Calculated properties

atomic Cl adsorbed on bare bixbyite In2O3(111), adsorbate loading of 0.56 per nm² by rev-vdW-DF2//r²SCAN+rVV10 (remark: not checked against measurements) => energy of adsorption, negative when adsorption is favorable -1.84 eV, energy of adsorption from half an isolated Cl2 molecule -0.43 eV
Ga2Mg (P63/mmc), structure optimized with r2SCAN by LAK => Fermi velocity averaged over the Fermi surface 9.40 ×10⁵ m/s
RhF adsorbed on Rh(111) precovered with 4.0 I per nm², 1.01 nm² cell by rev-vdW-DF2 => shortest rhodium-rhodium bond from adsorbate to surface 2.48 Å, rhodium–fluorine bond length in the adsorbate 1.93 Å
vacancy-compensated Li-doped wurtzite Zn0.67Mg0.33O (Li on 8.33% of cation sites, vacancies on 4.17% of O sites), σ = 0, single SQS configuration, Zn28Mg16Li4O46 by r²SCAN+rVV10 (remark: this method missed its lab check) => high-frequency dielectric constant perpendicular to the c axis 3.52, high-frequency dielectric constant parallel to the c axis 3.59
amorphous In-Ga-O with In:Ga = 1:2, O atom (neighbours Ga at 1.83 Å (which has 4 O), In at 2.05 Å (5 O), In at 2.14 Å (6 O); 2.39 Å from the defect) at an O vacancy holding two H (charge 0; as two H on metals; the missing O was bonded to 4 Ga; nearest metals Ga at 1.6 Å, Ga at 2.1 Å, Ga at 2.3 Å, Ga at 2.3 Å and Ga at 3.2 Å) by r2SCAN (remark: not checked against measurements; a learned potential made the glass; with the core hole its sign may differ) => O 1s binding energy shift in the initial-state approximation, relative to the O mean in the pristine film -0.13 eV, initial-state O 1s core-level binding energy shift relative to the same atom in the defect-free structure -0.74 eV
gas-phase reaction AlMe3(OMe2) → AlMe3 + Me2O by r²SCAN-D4//PBE0-D3(BJ) (remark: this method missed its lab check) => bond dissociation enthalpy, ΔH_298 82.8 kJ mol⁻¹
AlTi2C (P63/mmc), bound B–vacancy pair, with the vacancy on the Al site,, B uptake from B2H6 with H2 evolution, at a site bordered by 4 Al and 4 Ti, counting the cost of creating the vacancy by moving one Al to its elemental phase by RPBE on rescaled r²SCAN geometries (remark: not checked against measurements) => E_sol (no ZPE) 2.49 eV, solution energy including r2SCAN zero-point energy 2.10 eV
otherwise H-passivated Si(001)-2×1 surface, reaction PH3(g) → PH2* + H* (dissociative adsorption) at the two atoms of one dimer (bare Si and bare Si), A = 2.36 nm² per surface cell by transition-state theory on HSE06-D3(BJ)//r²SCAN+rVV10 with a CCSD(T) cluster correction (remark: r2SCAN+rVV10 missed its lab check on barriers) => log10 of the rate coefficient in s⁻¹ for crossing the barrier out of the adsorbed state at 800 °C 9.2, log10 of the rate coefficient in s⁻¹ for crossing the barrier out of the adsorbed state at 1000 °C 9.8